DFT results

reaction Ni(CH2CHCH2)(Cp)* → Ni(CH2CCH2)(Cp)* + H* on Si-terminated NiSi2(111) precovered with 2.6 N(CH3)2 per nm², surface cell area 1.15 nm² by harmonic transition-state theory on RPBE//rev-vdW-DF2 (remark: may be too fast, as any rise to the separated fragments isn't counted; the reactant is unbound in this method, so this means little) → log10 of the forward rate coefficient in s⁻¹ at 200 °C -1.8, log10 of the forward rate coefficient in s⁻¹ at 300 °C 1.0, log10 of the forward rate coefficient in s⁻¹ at 400 °C 3.0
the reaction CH3CH2I* → CH2CH2I* + H* on Ir(111) precovered with 3.1 acac per nm², 1.61 nm² cell, acac: acetylacetonate by harmonic transition-state theory on rev-vdW-DF2 (remark: this method missed its lab check on clean surfaces' barriers; the layer has a lower arrangement that the search missed; the barrier may be too high, as the path starts above the reactants' lowest state; the layer rearranges into a higher form than its reference, and a lower one may exist; the search may have missed a lower arrangement of the layer) → log10 of the forward rate coefficient in s⁻¹ at 200 °C -0.8, log10 of the forward rate coefficient in s⁻¹ at 300 °C 1.5, log10 of the forward rate coefficient in s⁻¹ at 400 °C 3.1, log10(sr) at 300 °C, with sr the reactive sticking coefficient without blocking by the layer -11.9
on-surface decomposition of Al(N(CH3)2)3Br* to Al(N(CH3)2)3* and Br* on D0₂₃ ZrAl3(110) with Al termination by harmonic transition-state theory on rev-vdW-DF2 (remark: this method missed its lab check on barriers) → log10 of the forward rate coefficient in s⁻¹ at 200 °C 7.1, log10 of the forward rate coefficient in s⁻¹ at 300 °C 8.3, log10 of the forward rate coefficient in s⁻¹ at 400 °C 9.1, log10 of the reverse rate constant in s⁻¹ at 300 °C, per site at unit coverages 2.1
the reaction MoH2Cp2* → MoHCp2* + H* on Mo(321) precovered with 10.8 NH per nm², 1.67 nm² cell by harmonic transition-state theory on optB88-vdW//rev-vdW-DF2 (remark: the same calculation in rev-vdW-DF2 missed its lab check on clean surfaces' barriers; a pose with a barely broken bond is lower; an adsorbed state may be short-lived; no saddle, as the path falls straight to the products; may be too fast, as any rise to the separated fragments isn't counted) → log10 of the forward rate coefficient in s⁻¹ at 200 °C 6.3, log10 of the forward rate coefficient in s⁻¹ at 300 °C 7.1, log10 of the forward rate coefficient in s⁻¹ at 400 °C 7.7
surface reaction SiH3Br* → SiH3* + Br* over ZrSi2(021), Si-terminated, axes c < a < b by harmonic transition-state theory on r2SCAN+rVV10//rev-vdW-DF2 (remark: the same calculation in rev-vdW-DF2 missed its lab check on barriers) → log10 of the forward rate coefficient in s⁻¹ at 200 °C 10.5, log10 of the forward rate coefficient in s⁻¹ at 300 °C 10.8, log10 of the forward rate coefficient in s⁻¹ at 400 °C 11.0, log10 of the reverse rate constant in s⁻¹ at 300 °C, per site at unit coverages -5.0, log10 of the reaction probability per gas-surface collision at 300 °C -1.0
reaction Rh(C2H4)2(acac)* → Rh(C2H4)2* + acac* on Rh(111) precovered with 10.2 O per nm², 1.57 nm² cell, acac: acetylacetonate by harmonic transition-state theory on r2SCAN+rVV10//rev-vdW-DF2 (remark: the same calculation in rev-vdW-DF2 missed its lab check on clean surfaces' barriers; the energy of spin polarization is rev-vdW-DF2's; includes a transfer of charge that depends on the cell, and is probably overstated; the slab's lower magnetic state isn't used; may be too fast, as any rise to the separated fragments isn't counted) → log10 of the forward rate coefficient in s⁻¹ at 200 °C -5.0, log10 of the forward rate coefficient in s⁻¹ at 300 °C -1.7, log10 of the forward rate coefficient in s⁻¹ at 400 °C 0.6
splitting of CH2NH2* into CH2* + NH2* on the mixed silicon/titanium-terminated Ti5Si3(0001) surface by harmonic transition-state theory on optB88-vdW//rev-vdW-DF2 (remark: the same calculation in rev-vdW-DF2 missed its lab check on barriers; the program warned about an electronic state) → log10 of the forward rate coefficient in s⁻¹ at 200 °C 7.3, log10 of the forward rate coefficient in s⁻¹ at 300 °C 8.4, log10 of the forward rate coefficient in s⁻¹ at 400 °C 9.2, log10 of the reverse rate constant in s⁻¹ at 300 °C, per site at unit coverages -1.0
the reaction Sc(cyclo[C(CH2)CHCHCHCH])(MeCp)2* → Sc(MeCp)2* + cyclo[C(CH2)CHCHCHCH]* on Sc/Si-terminated ScSi(010) (axes c < a < b) by harmonic transition-state theory on RPBE//rev-vdW-DF2 (remark: an adsorbate's ring lies on the surface, and has nearly left its metal) → log10 of the forward rate coefficient in s⁻¹ at 200 °C 9.3, log10 of the forward rate coefficient in s⁻¹ at 300 °C 10.1, log10 of the forward rate coefficient in s⁻¹ at 400 °C 10.6
the reaction CH3OH* → CH2OH* + H* on Ru(10-15) precovered with 2.4 Me-amd per nm², 1.69 nm² cell, Me-amd: N,N'-dimethylacetamidinate by harmonic transition-state theory on rev-vdW-DF2 (remark: this method missed its lab check on clean surfaces' barriers) → log10 of the forward rate coefficient in s⁻¹ at 200 °C 7.5, log10 of the forward rate coefficient in s⁻¹ at 300 °C 8.3, log10 of the forward rate coefficient in s⁻¹ at 400 °C 8.9, log10 of the reverse rate constant in s⁻¹ at 300 °C, per site at unit coverages 5.9
reaction Pt(CH3)2(cod)* → Pt(CH2)(CH3)(cod)* + H* on Pt(111), cod: 1,5-cyclooctadiene by harmonic transition-state theory on RPBE//rev-vdW-DF2 (remark: it probably has a faster way to split; the reactant is unbound in this method, so this means little) → log10 of the forward rate coefficient in s⁻¹ at 200 °C 4.5, log10 of the forward rate coefficient in s⁻¹ at 300 °C 6.0, log10 of the forward rate coefficient in s⁻¹ at 400 °C 7.0
reaction AlH(N(CH3)3)* → Al(N(CH3)3)* + H* on Al/Cu-terminated θ-CuAl2(101) by harmonic transition-state theory on optB88-vdW//rev-vdW-DF2 (remark: the same calculation in rev-vdW-DF2 missed its lab check on barriers) → log10 of the forward rate coefficient in s⁻¹ at 200 °C 10.2, log10 of the forward rate coefficient in s⁻¹ at 300 °C 10.7, log10 of the forward rate coefficient in s⁻¹ at 400 °C 11.1, log10 of the reverse rate constant in s⁻¹ at 300 °C, per site at unit coverages 9.1
the reaction Ru(dmbd)(CO)3* → Ru(CH3C(CH2)C(CH2)CH2)(CO)3* + H* on Al-terminated RuAl(100) precovered with 1.2 dmbd per nm², 1.61 nm² cell, dmbd: 2,3-dimethylbutadiene by harmonic transition-state theory on RPBE//rev-vdW-DF2 (remark: the barrier may be far too high, as the path may not begin at the reactant's lowest pose; may be too fast, as any rise to the separated fragments isn't counted; the reactant is unbound in this method, so this means little) → log10 of the forward rate coefficient in s⁻¹ at 200 °C -6.8, log10 of the forward rate coefficient in s⁻¹ at 300 °C -3.5, log10 of the forward rate coefficient in s⁻¹ at 400 °C -1.1
the reaction SiH3Cl* → SiH3* + Cl* on Co/Si-terminated CoSi(100) precovered with 0.6 iPr-dad per nm², 1.56 nm² cell, iPr-dad: 1,4-diisopropyl-1,4-diazabutadiene by harmonic transition-state theory on RPBE//rev-vdW-DF2 (remark: it may split as it lands) → log10 of the forward rate coefficient in s⁻¹ at 200 °C 7.6, log10 of the forward rate coefficient in s⁻¹ at 300 °C 8.5, log10 of the forward rate coefficient in s⁻¹ at 400 °C 9.2
decomposition of SiH3Cl* to SiH3* + Cl* over Ni/Si-terminated NiSi(111) in the presence of coadsorbed PF3 (2.6 nm⁻²), surface cell area 1.16 nm² by harmonic transition-state theory on r2SCAN+rVV10//rev-vdW-DF2 (remark: the same calculation in rev-vdW-DF2 missed its lab check on clean surfaces' barriers; an adsorbed state may be short-lived) → log10 of the forward rate coefficient in s⁻¹ at 200 °C 5.6, log10 of the forward rate coefficient in s⁻¹ at 300 °C 6.7, log10 of the forward rate coefficient in s⁻¹ at 400 °C 7.5
the reaction CHCHCHCCCH* → CHCHCHCC* + CH* on Si-terminated hexagonal MoSi2(10-11) by harmonic transition-state theory on RPBE//rev-vdW-DF2 → log10 of the forward rate coefficient in s⁻¹ at 200 °C -2.7, log10 of the forward rate coefficient in s⁻¹ at 300 °C 0.1, log10 of the forward rate coefficient in s⁻¹ at 400 °C 2.2
the reaction Ni(CH2CHCH2)* + H* → Ni* + CH3CHCH2* on Al-terminated NiAl(100) by harmonic transition-state theory on rev-vdW-DF2 (remark: this method missed its lab check on barriers; a lower minimum lies just before the saddle) → log10 of the forward reaction rate per site in s⁻¹ at unit coverages and 200 °C -1.2, log10 of the forward reaction rate per site in s⁻¹ at unit coverages and 300 °C 1.3, log10 of the forward reaction rate per site in s⁻¹ at unit coverages and 400 °C 3.1